Simulation summary

At the r2SCAN+rVV10 level, the (111) surface of Hf2NbGe2 (P4/mbm) shows a WF of 4.30 eV. According to r²SCAN, the (101) Al5Ge surface (Cmmm) has a WF of 4.18 eV. At the r2SCAN+D4 level, the (0001) ZrBr surface (R-3m) shows a WF of 3.43 eV. At the r²SCAN level, the (017) surface of Ba3Pt4As4 (Immm) shows a WF of 3.65 eV. At the r²SCAN level, the (10-10) AlZr4N3 surface (P6_3/mmc) shows a WF of 3.08 eV. At the r²SCAN level, the (201) Sr2Zn2In surface (C2/c) shows a WF of 2.78 eV. According to GGA-PBEsol, the (012) Sr2CuGeSi2 surface (Fmmm) has a WF of 3.44 eV. At the r2SCAN+rVV10 level, the (010) surface of YGa (Cmcm) shows a WF of 3.00 eV. At the r²SCAN level, the (100) Ti5CoSb2 surface (I4/mcm) shows a WF of 4.01 eV. At the r²SCAN level, the (201) Ti2AuBe2 surface (P4/mbm) shows a WF of 4.42 eV. According to r²SCAN, the (10-10) Zr3InC2 surface (P6_3/mmc) has a WF of 3.55 eV. According to r²SCAN, the (111) surface of Th3Ge2 (P4/mbm) has a WF of 3.53 eV.